Formula  Case  Theory  Remark  Entropy of sublimation at 298 K and 1 bar [J/(mol K)]
solid Mn(C5H5)(C3F4)(CO)2 (C3F4 has SMILES FC(F)=C=C(F)F)  molecular solid crystallizing in P1̄, primitive cell containing 2 formula units  rev-vdW-DF2  this method missed its lab check on differences between like compounds; probably too high, as the crystal has no thermal expansion or disorder  222